Computed values

Compound	Case	Functional	Remark	Result
bare W(110) surface	H2O adsorbed on a full inhibitor layer of pyridine (bound by pyridine → C5H4N* + ½ H2; 4.7 per nm²), cell footprint 1.48 nm²	r2SCAN+rVV10	-	Δμ per cell on adsorption (positive for positive end outward) 0.08 e Å; adsorbate-induced work function shift -0.10 eV; vibrational zero-point term in the adsorption energy 0.09 eV
monoclinic ZrO$_2$(-111), hydroxylated (4.5 bridging OH per nm²)	tetrakis(dimethylamido)hafnium adsorbed, cell footprint 1.33 nm²	r2SCAN+rVV10	includes a rearrangement of the surface	Δμ per cell on adsorption (positive for positive end outward) 0.21 e Å; vibrational zero-point term in the adsorption energy 0.21 eV; harmonic-limit adsorption entropy at 250 °C, 1 bar -333 J/(mol K)
methylated amorphous SiO2 (a model of SiOCH), with 2.8 Si-CH3 and 1.4 OH per nm²	1,3-diisopropylimidazol-2-ylidene adsorbed, 1.45 nm² cell	r2SCAN+rVV10	one patch of a glass that a learned potential made; the slab may have a lower form	Δμ per cell on adsorption (positive for positive end outward) 1.02 e Å; vibrational zero-point term in the adsorption energy 0.08 eV; harmonic-limit adsorption entropy at 250 °C, 1 bar -202 J/(mol K)
amorphous HfO$_2$ bearing 6.7 fluorine atoms per square nanometer	(dimethylamino)trimethylsilane adsorbed, cell footprint 1.19 nm²	r2SCAN+rVV10	one patch of a glass that a learned potential made; the slab has a lower form	Δμ per cell on adsorption (positive for positive end outward) 0.58 e Å; vibrational zero-point term in the adsorption energy 0.10 eV; harmonic-limit adsorption entropy at 250 °C, 1 bar -216 J/(mol K)